Computed values

Within r2SCAN+rVV10, Rb2LiNbTe4 (Fddd) is found to have a K_0 of 15 GPa.
Bi3SbS6 (Pm) was studied in r2SCAN meta-GGA, where its K_0 equals 27 GPa.
BeFe4WTiSi (I41md) was studied in r2SCAN meta-GGA, where its K_0 equals 257 GPa.
VAcO4 (I41/amd) was studied in r2SCAN meta-GGA, where its K_0 equals 106 GPa.